Calculated properties

| Formula | Space group | Case | Method | Remark | Result |
|---|---|---|---|---|---|
| rutile GeO2 | - | complex of a gallium atom occupying a germanium lattice site and an oxygen monovacancy (GaGe–VO), charge +1, atom: Ga with 5 O at 1.83 to 1.93 Å, part of the defect | HSE06 ΔSCF on r2SCAN geometries | such values missed their lab check, which had only other elements | Ga 2p core-level binding energy shift relative to substitutional Ga on the Ge site in charge state -1 1.25 eV |
| amorphous In-Ga-Zn oxide (In:Ga:Zn = 5:1:6) | - | O vacancy holding two H (charge +1; as one H on metal and a hydroxyl; the missing O was bonded to 2 In and 1 Ga; nearest metals Ga at 1.9 Å, In at 2.4 Å, In at 2.5 Å, Zn at 3.2 Å and Zn at 3.7 Å) | HSE06 on r2SCAN geometries | not checked against measurements; a learned potential made the glass; this form is never the stable one in HSE06 | root-mean-square width of the entire electron spin resonance spectrum arising from indium, gallium and hydrogen hyperfine interactions 691.8 mT; second-moment width √M2 of the full In, Ga and H ESR hyperfine envelope omitting the nucleus with the largest share of M2 15.0 mT; normalized participation ratio of the spin density (~160-atom cell) 0.022 |
| Pca2_1 HfO2:W with 12.5% W and 6.25% charge-compensating vacancies, both on the cation sublattice | - | zero pressure, single Hf26W4O64 SQS realization, uniform (no nucleation or domain walls) switching through the tetragonal phase | r2SCAN+rVV10 | the tetragonal structure is distorted | volume per cation site (TS) 33.60 Å3; calculated E_gap (at the transition state) 1.83 eV |
| bare RuAl (110) substrate | - | Cl atom (bonded to W, and to Ru of the surface; Cl-W 2.32 Å, Cl-surface Ru 2.41 Å) of intact adsorbed WOCl4, adsorbed at an areal density of 1.00/nm² | r2SCAN+rVV10 | at best metastable, as a reacted form is lower | height along the surface normal, measured from the adsorbate-free slab's topmost heavy atom 2.6 Å |
| anion dissociation (BHF⁻ → BH + F⁻, gas phase) | - | - | ωB97M-V//ωB97X-D3(BJ) | not checked against measurements | dissociation energy at 0 K 3.33 eV |
| dissociation of SbF2⁻ into SbF⁻ and F in the gas phase | - | - | ωB97M-V//ωB97X-D3(BJ) | not checked against measurements | dissociation energy at 0 K 4.60 eV |
| gas-phase oxygen transfer Ir(acac)(CO)2 + N2O → IrO(acac)(CO)2 + N2 | - | acac: acetylacetonate | r2SCAN-D4//ωB97X-D3(BJ) | the same calculation in ωB97M-V missed its lab check on activation energies | singlet TS enthalpy at 298 K with respect to the isolated reactants (step 2 of 2) 157.0 kJ mol⁻¹ |
| cubic C1 V1 | Fm-3m, No. 225 | bound H–vacancy pair, with the vacancy on the V site,, H with 5 V in its coordination shell, host C pushed out of the lattice sites, energy to create the vacancy included, H supplied by H2 gas, V removed to a pure V reservoir | PBEsol on rescaled r2SCAN geometries | not checked against measurements; run without spin, though r2SCAN would give the crystal moments | energy of solution ΔE_sol (ZPE not included) 3.65 eV; energy of solution corrected for zero-point vibrations using r2SCAN frequencies 3.67 eV |
| Cr(CO)3⁻ + CO⁺ ion-pair channel of gas-phase Cr(CO)4 under electron impact | - | - | ωB97M-V//ωB97X-D3(BJ) | not checked against measurements; the double hybrid and the other functionals disagree; a ground state's spin is unsure | minimum energy thermochemically required for the reaction at 0 K 14.36 eV |
| S_Rh in the first atomic plane of stepped Rh(211) | - | - | rev-vdW-DF2 | - | vertical position of S above the clean surface's outermost atoms -0.23 Å; S offset from the lattice site 0.29 Å; r(S–nearest Rh) 2.41 Å; Bader charge on S -0.37 e; Δr_max (host atoms) 0.11 Å |
| aqueous cleavage of the Si-O bond of SiF3-OB(OH)3⁻ (a cluster model of borosilicate glass) by F⁻ | - | 1 M etchant, 3 more waters treated explicitly, associative channel, distinct from the lowest-lying path found | ωB97M-V/C-PCM//B3LYP-D4 | this method missed its lab check; continuum solvation is poor at so high a charge | effective activation Gibbs energy at 25 °C (maximum rise above the lowest preceding minimum, reactants included) 50.8 kJ mol⁻¹ |
| low-k organosilicate glass (SiCOH) with a 1:3 CH3:Si ratio (Si30C10O55H30 supercell) | - | one Ne atom, at the bottleneck of one cell, in a ring of 9 Si and 9 O atoms, centered 2.15 Å from the nearest atom of the unperturbed glass, shortest contact Ne–H 2.27 Å | PBE0-D3(BJ) on r2SCAN+rVV10 geometries | not checked against measurements; the glass is a bond-switching model | gas permeation barrier, taken as the maximum insertion energy along the easiest path through the glass with respect to the free gas 0.17 eV; ETS − E_min for diffusion (TS: highest point of the easiest path through the glass, min: lowest-energy site) 0.25 eV |
| gas-phase reaction Mo(MeCp)(CO)(NO) + Si(NH2)4 → MoH(NHSi(NH2)3)(MeCp)(CO)(NO) | - | second reactant: a molecular model of an amino group; surface modeled: silicon nitride | ωB97X-D3(BJ) | - | reaction entropy change ΔS at 298 K and a pressure of 1 bar -178.5 J/(mol K); vibrational zero-point term in ΔrH -3.9 kJ mol⁻¹ |
| Ta((CH3)3CNH2)N adsorbed on N-terminated ε-TaN(10-11) | - | - | RPBE//rev-vdW-DF2 | the same calculation in rev-vdW-DF2 missed its lab check | formation energy relative to Ta(s), CH4(g), NH3(g) and H2(g) 2.33 eV |
| Sn_P substitutional impurity in free-standing 2D black phosphorus (phosphorene) | - | - | HSE06 | such sites, shapes and spins missed their lab check | total magnetic moment (spin only) in charge state +1 0.0 μ_B; nearest-neighbor distance of the Sn atom (to P) in the +1 charge state 2.52 Å; Bader charge of the Sn atom in charge state +1 0.94 e; total magnetic moment (spin only) in charge state 0 1 μ_B; nearest-neighbor distance of the Sn atom (to P) in the 0 charge state 2.54 Å; Bader charge of the Sn atom in charge state 0 0.82 e |
| amorphous SiO2 slab bearing 4.1 OH per square nanometer of surface | - | band of the O-H stretch of hydrogen-bonded OH bonded to Si (the 3rd highest in wavenumber of 3 such; one mode per cell) at the reacting site before the step O-H* + HfCl4 → O-HfCl3* + HCl, supercell cross-section 1.5 nm² | r2SCAN+rVV10 | not checked against measurements; one small patch, and a learned potential made the glass | IR intensity per cell with the field normal to the surface 31 km/mol |
| tetragonal P4mm BaTiO3(001) ferroelectric capacitor with Pt(001) electrodes under short-circuit boundary conditions | - | 13 cation planes thick, ending in TiO2, fcc Pt strained to fit the film, abrupt single-domain model | LDA on r2SCAN+rVV10 geometries | the same calculation in HSE06 missed its lab check; carriers spilled into the film in r2SCAN+rVV10, so barriers and fields reflect a pinned band edge, not the interface | φBn at the interface where P points from the electrode into the film 0.15 eV; electron injection barrier at the electrode to which the polarization points -0.30 eV; hole barrier Φh at the interface with negative bound polarization charge 1.60 eV; hole Schottky barrier height with polarization pointing toward the interface 2.06 eV |
| SrAu2Ge2 | I4/mmm | r2SCAN structure | GGA-PBEsol | - | areal ballistic conductance for transport normal to the (001) plane 0.605 ×10¹⁵ S/m²; areal ballistic conductance for transport normal to the (100) plane 0.477 ×10¹⁵ S/m²; areal ballistic conductance for transport normal to the (110) plane 0.460 ×10¹⁵ S/m²; areal ballistic conductance for transport normal to the (101) plane 0.497 ×10¹⁵ S/m²; areal ballistic conductance for transport normal to the (111) plane 0.478 ×10¹⁵ S/m² |
| gaseous NiCl | - | name: nickel monochloride | binary-encounter-Bethe (BEB) theory on Hartree-Fock orbitals with an ωB97M-V threshold | not checked against measurements; its ionization threshold is unsure; Hartree-Fock's electronic state may differ from DFT's; an electronic state is unsure | total electron-impact ionization cross section Q_ion(70 eV) 7.44 Å²; total electron-impact ionization cross section Q_ion(100 eV) 7.34 Å²; total electron-impact ionization cross section Q_ion(200 eV) 6.20 Å²; total electron-impact ionization cross section Q_ion(500 eV) 3.98 Å²; total electron-impact ionization cross section Q_ion(1000 eV) 2.54 Å² |
| tetragonal P1 Pd5 Zn1 | P4/mmm, No. 123 | (111) single crystal, transport along [1-10], fully diffuse surface scattering (p = 0) | r2SCAN + a Boltzmann size-effect model | not checked against measurements; its bulk resistivity comes from a calculation that missed its lab check | 295 K resistivity of a 5 nm-thick film 34.3 micro-ohm cm; 295 K resistivity of a 10 nm-thick film 23.8 micro-ohm cm; 295 K resistivity of a 20 nm-thick film 18.2 micro-ohm cm |
| the reaction RhCl(PF3)2* + Al(CH3)2* → Al(CH3)2Cl* + Rh(PF3)2* on Al/Rh-terminated RhAl(110) | - | - | rev-vdW-DF2 | this method puts whole depositions too far uphill | energy of reaction with all species adsorbed separately -0.94 eV |
| N2H4 adsorbed on the clean Cu2O(111) surface | - | non-dissociative adsorption, θ = 0.81 nm⁻² | r2SCAN+rVV10 | - | net QTAIM charge of the adsorbate 0.16 e; ΔE_vac on adsorption -0.37 eV |
| monoclinic Ga1 In1 O4 Zn1 | P2/m, No. 10 | lithium atom occupying a zinc lattice site (LiZn), no cation disorder, lowest-energy defect geometry at each charge | HSE06 | not checked against measurements | ε(0/−1) − Ev 0.65 eV; pressure derivative of the (0/-1) level position above the valence-band maximum -20 meV/GPa; pressure coefficient of the (0/-1) transition level relative to the conduction band, as depth below the CBM 43 meV/GPa |
| SiMe3(NMe2) adsorbed on bare α-MoO3(010) | - | coverage 0.77 per nm², reacted: split into SiC4H12N (on O) and CH3O (with O from the surface, unbound), 1 Si-C bond opened | RPBE-D3//r2SCAN+rVV10 | not checked against measurements; other products may be lower | adsorption energy of the reacted state relative to the gas-phase molecule (negative if exothermic) -0.52 eV |
| zinc-blende Si0.5Ge0.5 | F-43m, No. 216 | rhodium atom occupying a silicon lattice site (RhSi), chemically ordered alloy, total spin moment of 0 μ_B in the +1 charge state and 1 μ_B in the 0 charge state | r²SCAN | the same atoms are lower as another defect; such values missed their lab check | structural relaxation energy of the q = +1 state from the atomic positions of the q = 0 state 0.12 eV; Huang–Rhys factor for lattice relaxation after the charge-state change 0 → +1, evaluated in charge state +1 8.9; energy of the effective phonon mode at charge +1, 1D configuration coordinate for the +1/0 transition 13 meV; structural relaxation energy of the q = 0 state from the atomic positions of the q = +1 state 0.03 eV; Huang–Rhys factor for lattice relaxation after the charge-state change +1 → 0, evaluated in charge state 0 2.4; energy of the effective phonon mode at charge 0, 1D configuration coordinate for the +1/0 transition 13 meV |
| a-In–Ga–Zn–O with cation ratio In:Ga:Zn = 1:2:1 | - | O atom (bonded to 1 In and 2 Ga; 3.40 Å from the defect) at an O vacancy (charge 0; the missing O was bonded to 3 Ga; nearest metals Ga at 1.5 Å, Ga at 1.7 Å, Ga at 2.6 Å, Ga at 3.4 Å and Zn at 3.4 Å) | r²SCAN | such values missed their lab check; a learned potential made the glass | C_Q(¹⁷O) 5.09 MHz; ηQ 0.08 |
| gas-phase dissociation IrCp(NMe3) → Ir(NMe3) + Cp | - | - | ωB97M-V//ωB97X-D3(BJ) | not checked against measurements | bond dissociation energy at 0 K 3.46 eV |
| cubic NaCl-structured Ga0.75Sc0.25N with anion-site O (12.5% of anion sites) compensated by cation-site vacancies (4.17% of cation sites) | - | stress-free, Ga34Sc12N42O6 SQS supercell, one configuration | GGA-PBEsol | not checked against measurements | lattice parameter a 4.293 Å |
| free-standing (101) slab of tetragonal (P42/nmc) HfO2 with 6 cation layers | - | indices referred to a 3.6 × 3.6 × 5.2 Å cell, clean surfaces, 2 Gd substituting for Hf and 1 O vacancy per 45 Å² surface cell, dopants in the top cation layer | PBEsol on r2SCAN+rVV10 geometries | not checked against measurements; the doped film is only metastable | energy to dissolve cubic bixbyite Gd2O3 in the host and precipitate monoclinic HfO2 -0.899 eV per Gd; change in E_vac(dopant side) − E_vac(far side) due to doping -0.17 eV |
| Si4O5N2/Si(001) interface | - | N atom (bonded to 3 Si at 1.69 to 1.72 Å; 4.9 Å from the defect's centre; 1.9 Å into the amorphous Si4O5N2 from the interface) at interstitial H (charge -1; 1.4 Å into the Si from the interface) in a stack | PBEsol ΔSCF on HSE06 geometries | atoms' shifts narrowly missed their lab check; one small model of the interface | XPS binding-energy shift of N 1s from the same atom's defect-free value -0.31 eV; N 1s ΔBE, initial-state part (with defect minus without, same atom) -0.30 eV; ΔEB^final(N 1s), screening term only, vs. the same atom without the defect -0.01 eV |
| isolated Ne⁰–S⁰ atom pair | - | ΔE = E_pair − ΣE_atom, lowest electronic state identified | scalar-relativistic MP2 | not checked against measurements | interaction energy at a separation of 0.1 Å 11832.5 eV; interaction energy at a separation of 0.125 Å 8309.2 eV; interaction energy at a separation of 0.15 Å 6135.5 eV; interaction energy at a separation of 0.2 Å 3633.4 eV; interaction energy at a separation of 0.25 Å 2290.0 eV; interaction energy at a separation of 0.3 Å 1518.0 eV |
| gaseous acetone | - | C atom (bonded to O and 2 C), one molecule in free space | RPBE ΔSCF on r2SCAN+rVV10 geometries | - | C 1s binding energy (referenced to the vacuum level, calibrated to one measured line) 293.50 eV; XPS chemical shift of C 1s vs. C bonded to 4 H in CH4(g) 2.66 eV |